First-principles data

YSc2N3 [#12], C2/m order with 44% unlike pairs / PET-OMAD-S+D3(BJ) (machine-learned potential) / ΔEf -2.1 eV atom⁻¹
PbZnSSe [#25] / PET-MAD-S 1.6 (machine-learned potential) / ΔEf -0.6 eV atom⁻¹